DFT results

Formula, Case, Method, Smallest-magnitude principal value of the ¹³C hyperfine tensor [MHz], Middle principal component of the carbon-13 HFC tensor (ordered by magnitude) [MHz], Largest-magnitude principal value of the ¹³C hyperfine tensor [MHz], Core spin-polarisation contribution to the ¹³C Fermi contact term [MHz]
diamond (carbon), "substitutional Be, charge +1, spin 3/2, about Td symmetry, nucleus: C with 4 C at 1.53 to 1.55 Å, 3.9 Å from the atom with the most spin, mean of 12 alike", HSE06, 2.55, 2.73, 8.12, -1.98
4H-carborundum, "Cd atom occupying a Si lattice site, 4H polytype, charge +1, spin 3/2, on the hexagonal site of Si, about C3v symmetry, nucleus: C with 4 Si at 1.88 to 1.89 Å, 2.88 Å from the atom with the most spin, mean of 3 alike, the lower in isotropic coupling's size of 2 such", HSE06, 1.72, 1.80, 6.62, -1.72